DFT results

According to PBE+D3(BJ), MoW₃S₄Se₄ [P3m1] (under uniaxial strain of -2.4% in the [1-100] direction) (remark: doubtful) has a CBM effective mass of 0.54 m_0. At the mBJ level, MgSiN₂ [P3m1] (lattice parameters set to MgGeN₂ values) shows a CBM effective mass of 0.29 m_0. According to r2SCAN, ScInN2 [R-3m] (+3% uniaxial strain along [0001], other dimensions held) has a CBM effective mass of 0.69 m_0. At the PBEsol level, Ir₂MgO₄ [Fd-3m] shows a CBM effective mass of 0.52 m_0. According to r²SCAN+rVV10, W₄S₃Se₄Te [Cm] (remark: doubtful) has a CBM effective mass of 0.45 m_0. According to PBEsol, Ti₂SrBaO₆ [Fm-3m] (-4.5% [111] uniaxial strain, lateral dimensions fixed) has a CBM effective mass of 0.51 m_0. According to PBEsol, BiKF₆ [P4₂/mcm] has a CBM effective mass of 1.33 m_0. According to vdW-DF-C09, Sr2HfTiO6 [Amm2] (remark: doubtful) has a CBM effective mass of 1.98 m_0. At the PBE level, HfTiO4 [Pc] (remark: doubtful) shows a CBM effective mass of 2.87 m_0. According to PBEsol, Si₂C₃ [I-4m2] (under uniaxial strain of -1.2% in the [001] direction) has a CBM effective mass of 0.36 m_0. According to r2SCAN, AlPb2NbO6 [Pmm2] (on the lattice of ScPb2NbO6) (remark: doubtful) has a CBM effective mass of 1.39 m_0. According to PBEsol, SnCs₂GeCl₆ [P4/mmm] (remark: doubtful: the gap is so narrow that the bands may be inverted) has a CBM effective mass of 0.11 m_0. According to PBEsol, Al₄PAs₃ [Pmm2] (ε_biax = +2% in the (001) plane) has a CBM effective mass of 0.33 m_0. At the PBE level, Al₂PAs [R3m] shows a CBM effective mass of 0.32 m_0. At the PBE level, SrAgOF [P4/nmm] shows a CBM effective mass of 0.40 m_0. At the SCAN level, MgS₃ [P-42₁m] shows a CBM effective mass of 0.41 m_0. At the AM05 level, Re₂CuNaO₈ [I-4] (remark: doubtful) shows a CBM effective mass of 4.07 m_0. At the PBEsol level, Be₂K₂AsSb [P-6m2] shows a CBM effective mass of 0.45 m_0. At the PBE level, γ-Li₃AsO₄ (ε_biax = +0.75% in the (001) plane) (remark: doubtful: the differences between the cells may be largely numerical noise or rounding) shows a CBM effective mass of 0.62 m_0. At the PBEsol level, SnZr₃Ba₄O₁₂ [P4/mmm] (ε_biax = +2% in the (001) plane) shows a CBM effective mass of 0.60 m_0. At the PBE level, Nb₃TaN₄ [Pmm2] (+3% [010] uniaxial strain, lateral dimensions fixed) (remark: doubtful) shows a CBM effective mass of 0.28 m_0. At the mBJ level, Mo₂LaLiO₈ [I-4] shows a CBM effective mass of 2.60 m_0. At the PBEsol level, InSc₂YN₄ [P2/m] (ε_biax = +3.6% in the (001) plane) shows a CBM effective mass of 0.29 m_0. According to SCAN, AlInO₃ [Cm] has a CBM effective mass of 0.29 m_0. At the PBEsol level, AlInScN₃ [Imm2] shows a CBM effective mass of 0.52 m_0. At the WC level, InGaAl2AsP2Sb [Pm] (+0.75% shear strain between [001] and [010]) (remark: doubtful: the gap is so narrow that the bands may be inverted) shows a CBM effective mass of 0.12 m_0. At the PBEsol level, PbMgSSe [R3m] shows a CBM effective mass of 0.27 m_0. At the PBE level, InGe₂NbO₆ [P4/mmm] shows a CBM effective mass of 0.26 m_0. At the PBE level, Mg₅STe₄ [R3m] shows a CBM effective mass of 0.23 m_0. At the PBEsol level, GaAlCu₂O₄ [Imm2] shows a CBM effective mass of 0.55 m_0. According to PBEsol, Sn₃HfS₈ [R-3m] (ε_biax = +0.5% in the (0001) plane) has a CBM effective mass of 0.42 m_0. According to LDA, AlBN₂ [P-4m2] (-3.6% equibiaxial strain in (001), other strain components zero) has a CBM effective mass of 0.49 m_0.